At the RPBE level, Ru Σ7 (0001) twist GB (hcp) with Zr (Γ = 1/1.33 atoms/nm²) (remark: only its sign in r2SCAN was checked against measurements) shows a free-surface minus interface segregation energy per solute atom (Rice-Wang, negative = embrittling), with the most stable site on either fracture surface of -0.69 eV.
At the ωB97M-V/SMD//B3LYP-D4 level, silicon–fluorine bond scission in Si(OH)3-F on reaction with OH⁻ under aqueous conditions (4 additional explicit H₂O, etchant at 1 mol L⁻¹, associative reaction path) (remark: this method missed its lab check) shows a relative electronic energy of the pre-reactive complex (separated reactants set to zero) of -99.4 kJ mol⁻¹, a TS1 electronic energy relative to infinitely separated reactants (Si-O bond forming, 2 H transfers) of -48.1 kJ mol⁻¹, an electronic energy of INT (adduct) relative to infinitely separated reactants of -106.1 kJ mol⁻¹, a relative electronic energy of TS2 (Si-F scission, separated reactants as zero) of -85.9 kJ mol⁻¹ and an electronic energy of the product complex relative to the isolated reactants of -113.1 kJ mol⁻¹.
At the HISS level, interstitial O near the interface of amorphous SiO2 on amorphous InGaZnO4 (model 2) (5.2 Å into the amorphous InGaZnO4 from interface 2, bonded to 1 O at charge +2, bonded to 1 Si + 2 Zn at charge -2) (remark: one site in one model; a metastable level in HSE06; its depth differs with its charge; the same calculation in HSE06 missed its lab check) shows a thermodynamic transition level ε(-1/-2) relative to the valence band maximum of amorphous InGaZnO4 of 2.01 eV.
According to r²SCAN + one-dimensional multiphonon theory with HSE06 coupling, Ni on La's site in hexagonal La2O3 (P-3m1) (net spin 2 μB at charge -1 and 1 μB at charge -2, in a metastable form at charge -2) (remark: it has rearranged away from the named sites; one vibration describes it poorly; the carrier changes its orbital on the way; from an extrapolated curve; such values missed their lab check badly, and real capture can be far faster) has a σ_n (direct multiphonon, 300 K, q = -1) of 5e-15 cm².
According to r²SCAN+rVV10, Al_5 on single-layer MoTe2 (most favorable lying-down configuration) has a min. d(Al–Al), intracluster of 2.59 angstrom, a shortest adsorbate–Te(surface) distance of 2.74 angstrom, a total Bader charge of the cluster of 1.09 e, a net Hirshfeld spin moment of the cluster of 0.4 Bohr magnetons and an adhesion energy of the cluster to the support, without cluster relaxation energy (positive = attractive) of 1.93 eV.
At the RPBE on rescaled r²SCAN geometries level, a free-standing 1.11 nm thick (001) film of NiSi (Pnma) (16 atomic layers, both faces Si-terminated and cut 0.59 Å above the next Ni layer, with 5.9 Cl atoms/nm² adsorbed in an ordered layer on the top face, 300 K, current along [100]) (remark: not checked against measurements) shows a ballistic electrical conductance per unit width with a rigid -0.2 eV shift of the Fermi level of 5.55 G₀/nm, a ballistic electrical conductance per unit width with a rigid -0.1 eV shift of the Fermi level of 5.85 G₀/nm, a ballistic electrical conductance per unit width with a rigid +0.1 eV shift of the Fermi level of 6.54 G₀/nm and a ballistic electrical conductance per unit width with a rigid +0.2 eV shift of the Fermi level of 6.91 G₀/nm.
According to r²SCAN+rVV10//rev-vdW-DF2, AlH(Me-amd) adsorbed on Al/Cu-terminated η2-CuAl(001) (axes b < c < a) (Me-amd: N,N'-dimethylacetamidinate) (remark: the same calculation in rev-vdW-DF2 missed its lab check) has a formation energy referenced to solid Al and gas-phase CH4, NH3 and H2 of 2.28 eV.
At the DFT-r2SCAN level, Ir on the Al site (Ir_{Al}) in wurtzite AlN (P6_3mc, hexagonal) (spin-polarized, total moment 1 μB at charge state -3 and 0 μB at charge state -4) (remark: an unsure charge correction; one charge would lose its carrier to a band; such values missed their lab check) shows a Franck–Condon energy E_FC in final charge state -3, from the ground-state geometry of initial charge state -4 of 0.81 eV, a Huang-Rhys parameter for charge state -3, from the relaxed geometry of charge state -4 of 44, an effective vibrational quantum ħΩ at charge -3 along the generalized coordinate Q between charge states -3 and -4 of 14 meV, a Franck–Condon energy E_FC in final charge state -4, from the ground-state geometry of initial charge state -3 of 0.89 eV, a Huang-Rhys parameter for charge state -4, from the relaxed geometry of charge state -3 of 38 and an effective vibrational quantum ħΩ at charge -4 along the generalized coordinate Q between charge states -3 and -4 of 19 meV.
At the rev-vdW-DF2 level, Rh_2/m-ZrO2(-111) (clean surface) (most stable cluster geometry obtained, surface reaction not included) (remark: the same calculation in r2SCAN+rVV10 missed its lab check; rests on an intact structure that is metastable against reacting with the surface) shows an E_b = [n E_adatom/slab − E_cluster/slab − (n − 1) E_slab]/n of 0.74 eV and a ΔE for detaching one adatom to infinite separation on the surface of 1.47 eV.
According to DFT-HSE06, a pair made of W on the Hf site and Mg on the Hf site (W_{Hf}–Mg_{Hf}) in monoclinic HfO2 (P2_1/c, monoclinic) (charge -2, spin 1, about C1 symmetry, nucleus: O with 1 Hf at 1.99 Å, 1 W at 2.00 Å and 1 Mg at 2.03 Å, 2.0 Å from the atom with the most spin) has an isotropic part of the ¹⁷O hyperfine tensor of -0.55 MHz, an axial component of the ¹⁷O hyperfine tensor, (A∥ − A_iso)/2 of -2.41 MHz, an e²qQ/h for ¹⁷O of -2.42 MHz, a quadrupolar asymmetry parameter η_Q of 0.52, a net spin within the atom's Voronoi cell of 0.050 electrons and a spin-up minus spin-down p occupation in the atom's PAW sphere of 0.011 electrons.
At the PBE0-D3(BJ)//ωB97X-D3(BJ) level, the reactant complex of the gas-phase abstraction Si(CH3)3(N(CH3)2) + Cl → Si(CH2)(CH3)2(N(CH3)2) + HCl (spin doublet) (remark: not checked against measurements) shows an enthalpy relative to the separated reactants at 298 K of -108.9 kJ mol⁻¹.
At the HSE06-D3(BJ)//r²SCAN+rVV10 level, the etch step (*Ge)GeF3 + Br(g) → *Ge• + GeBrF3(g) (Br• breaking the last Ge-Ge back bond; once the site has reacted with 2 F2) on Ge(100)-(2×1), with one F on each dimer atom (1.28 nm² cell) (remark: not checked against measurements; other bonds change too; without the halogen atom's spin-orbit coupling) shows an energy of reaction between the separated reactants and the separated products of -1.09 eV and a ΔE from separated reactants to adsorbed products, prior to desorption of -1.73 eV.
At the r²SCAN+rVV10 level, perovskite BaTiO3 with 1 Na for Ba and 1 Nb for Ti in 8 formula units (one quasi-random cell, stress-free, space group R3m, pseudocubic axes a ≤ b ≤ c) (remark: not checked against measurements) shows a unit-cell edge length a of 3.999 angstrom, a lattice constant b of 3.999 angstrom, a c of 3.999 angstrom, a V_f.u. of 63.97 Å3, an average bond angle at the anions bridging octahedra of 172.6 deg and a largest cell-angle deviation Δθ_max from 90° of 0.1 deg.
At the PBEsol on HSE06 geometries level, a pair made of Ge on the Al site and Cl on the O site (Ge_{Al}–Cl_{O}) in α-Al2O3 (R-3c, rhombohedral) (charge +1, spin 1/2, about C1 symmetry, nucleus: O with 3 Al at 1.86 to 1.97 Å and 1 Ge at 2.21 Å, 2.21 Å from the atom with the most spin) (remark: this charge is never the stable one) shows an isotropic part of the ¹⁷O hyperfine tensor of -29.4 MHz, an axial component of the ¹⁷O hyperfine tensor, (A∥ − A_iso)/2 of -8.50 MHz and a net spin within the atom's Voronoi cell of 0.054 electrons.
At the harmonic transition-state theory on RPBE//rev-vdW-DF2 level, Rh(CH2CHCH2)(CO)2(ads) → Rh(CH2CHCH)(CO)2(ads) + H(ads) on Rh(111) at a CH2CHCH2 precoverage of 2.0 nm⁻² (lateral cell area: 1.01 nm²) (remark: may be too fast, as any rise to the separated fragments isn't counted) shows a log10(k_1/s⁻¹), forward step, T = 200 °C of 3.1, a log10(k_1/s⁻¹), forward step, T = 300 °C of 4.8, a log10(k_1/s⁻¹), forward step, T = 400 °C of 6.0 and a log10 of the reactive sticking coefficient at 300 °C, neglecting site blocking by the layer of -3.8.
According to DFT-r2SCAN, an In atom (neighbours O at 2.07, 2.14, 2.16 and 2.20 Å; H at 1.80 Å; nearest metal Ga at 3.03 Å; 1.8 Å from the defect) at an O vacancy holding two H (charge 0; as two H on metals; the missing O was bonded to 3 In; nearest metals In at 1.9 Å, In at 2.1 Å, In at 2.3 Å, In at 3.1 Å and Ga at 3.4 Å) in amorphous In-Ga-Zn oxide (In:Ga:Zn = 2:1:1) (remark: not checked against measurements; a learned potential made the glass; with the core hole its sign may differ) has an In 1s binding energy shift in the initial-state approximation, relative to the In mean in the pristine film of 0.42 eV and an In 1s binding energy shift in the initial-state approximation, relative to the same atom without the defect of 0.38 eV.
According to HSE06 ΔSCF, an N atom (bonded to 3 Si at 1.69 to 1.94 Å; 4.3 Å from the defect's centre; 1.8 Å into the amorphous Si4O5N2 from the interface) at a Si dangling bond (backed by three Si, a model of the Pb1 centre) with added O (charge -1; 0.2 Å into the Si from the interface) in a stack of Si(001)–Si4O5N2 interface (remark: atoms' shifts narrowly missed their lab check; one small model of the interface) has a N 1s chemical shift from the average binding energy in the bulk-like region of the amorphous Si4O5N2 in the absence of the defect of -2.15 eV.
According to HISS, a Si dangling bond (backed by three C) near the interface of SiO2 on the polar faces of 4H-SiC (0.8 Å into the 4H-SiC from interface 1, the Si face, (0001), of 4H-SiC against SiO2, total charge 0, reaction: among the atoms of Si-H + H2S, a step that breaks Si-H and S-H and forms Si-H, Si-S and O-H) (remark: one path at one site in one model; a more direct path may be much lower; not checked against measurements) has a TS energy vs. isolated neutral passivated site + H2S(g) of 2.50 eV.
According to r²SCAN on HSE06 geometries, a pair made of Be on the Ga site and B on the Ga site (Be_{Ga}–B_{Ga}) in wurtzite GaN (P6_3mc, hexagonal) (charge 0, spin 1/2, about Cs symmetry, nucleus: Ga with 4 N at 1.95 Å, 4.5 Å from the atom with the most spin, mean of 2 alike) (remark: the isotropic part lacks core polarization; in a test radical the isotropic part was over 25% off the all-electron value) has an isotropic hf interaction constant a of ⁶⁹Ga of -6.19 MHz and an axial hyperfine coupling constant b of ⁶⁹Ga (with A∥ = a + 2b) of 0.48 MHz.
According to DFT-r2SCAN, an O vacancy with added H and F near the interface of orthorhombic Hf0.5Zr0.5O2(100) on amorphous SiO2 (located 0.7 Å inside the orthorhombic Hf0.5Zr0.5O2 layer from interface 1) (remark: one site in one model; its depth differs with its charge; the same calculation in HSE06 missed its lab check) has a (+2/0) charge transition level above the VBM of orthorhombic Hf0.5Zr0.5O2 of 3.43 eV and a (0/-2) charge transition level above the VBM of orthorhombic Hf0.5Zr0.5O2 of 4.38 eV.
According to LAK on r²SCAN geometries, a Ga atom (bonded to 4 O; to 5 O without the defect; 3.89 Å from the defect) at an O vacancy holding two H (charge 0; as two H on metals; the missing O was bonded to 2 In and 2 Ga; nearest metals Ga at 2.2 Å, In at 2.3 Å, In at 2.4 Å, Ga at 2.5 Å and In at 3.4 Å) in In-Ga-Zn oxide (amorphous, 2:3:1 metal atomic ratio) (remark: such values missed their lab check; a learned potential made the glass) has a ⁷¹Ga quadrupole coupling constant (C_Q) of 27.5 MHz.
According to PBEsol ΔSCF on r²SCAN+rVV10 geometries, a C atom (bonded to H and 2 C, and to Ti of the surface) of intact adsorbed RuCp2 on bare C54-TiSi2(001) (coverage 0.64 per nm²) (remark: not checked against measurements; the thin slab distorts; the surface is metastable, as it has a lower form; partly dissociated, with a bond stretched by over 18%; a bond of the surface opens) has a C 1s core-level shift relative to C bonded to H, 2 C and Ru in gas-phase RuCp2 (adsorbate-free surface's work function added) of -2.58 eV.
At the DFT-HSE06 level, a pair made of a Zn-on-Ga antisite and Hf on the In site (Zn_{Ga}–Hf_{In}) in InGaZnO4 (P2/m, monoclinic) (Ga and Zn ordered in rows, charge +1, spin 1/2, on the In site with 6 O at a mean 2.19 Å, about Cs symmetry, nucleus: O with 1 Ga at 1.95 Å and 3 In at 2.18 to 2.25 Å, 2.69 Å from the atom with the most spin) shows a ¹⁷O principal hyperfine coupling constant (smallest in magnitude) of 2.95 MHz, an intermediate-magnitude principal value of the ¹⁷O hyperfine tensor of 3.05 MHz, a largest-magnitude principal value of the ¹⁷O hyperfine tensor of -15.9 MHz and a core correction A_1c to the ¹⁷O Fermi-contact hyperfine coupling of 5.12 MHz.
At the optB88-vdW//rev-vdW-DF2 level, the reaction HCOOH* + Br* → HCOO* + HBr* on Mo(111) (remark: the same calculation in rev-vdW-DF2 missed its lab check; the path's real top is probably higher; only an estimate, as no saddle converged) shows an E_TS − E_IS, with the reactants adsorbed separately as the initial state of 1.49 eV.